First-principles data

rhombohedral lithium niobate in R3c, Nb_Li^0 defect, 40-atom supercell; PBE (remark: doubtful); maximum local spin moment 0.467 μ_B
Co1 Fe3 Ni1 Pt1 in P3m1; LDA; maximum local spin moment 2.512 μ_B